First-principles data

Within DFT-PBEsol, La2Y2ScAl3O12 (P-4) (remark: doubtful: the cell and its end members may not have kept one structure) is found to have a formation energy referenced to the I4̄2m phases of LaYAl₂O₆ and LaYSc₂O₆ of 7.734 meV per atom.